DFT results

The initial uptake of isopropoxodimethylaluminium after the inhibitor aniline (100 Pa; a full layer wherever it stays) on clean (110) surface of tungsten in comparison with amorphous SiO₂ bearing 4.1 OH per square nanometer (under 10 Pa of precursor) was studied in transition-state theory on r²SCAN+rVV10 (no better than guessing on published processes) (remark: this method missed its lab check on sticking probabilities; first steps on ideal surfaces, not a film's selectivity; one patch of a glass that a learned potential made; the reference surface relaxed to a lower form; the slab has a lower form; this approach missed its lab check on selectivity; uptake on SiO2 may be too high; uptake on W(110) is rough), where its log10 of the uptake rate ratio of W(110) to SiO₂ at 150 °C equals 0.0.